Simulation summary

With r2SCAN+U, we obtain for MnGaMoO6 (space group P42nm) a bulk modulus K of 234 GPa.